Computed values

Crystal  Symmetry  Method  Result
SbAsO4  I41md  MS-B86bl  hole effective mass m_h* harmonically averaged over directions 0.889 m_0
K2Be2PAs  P-6m2  LDA+SOC  hole effective mass m_h* harmonically averaged over directions 0.345 m_0
Bi2Ca3O2Sr2  P-4m2, #115  mBEEF  hole effective mass m_h* harmonically averaged over directions 0.235 m_0; mixing energy relative to Sr5Bi2O2 and Ca5Bi2O2 in the P4/mmm structure 9.919 meV atom⁻¹
HfInLiPt  F-43m, #216  DFT (PBEsol)  hole effective mass m_h* harmonically averaged over directions 0.594 m_0; isotropic shear modulus μ (Hill approximation) 73.10 GPa; E_VRH 186.8 GPa; stiffness matrix element C11 196.2 GPa; stiffness matrix element C12 112.3 GPa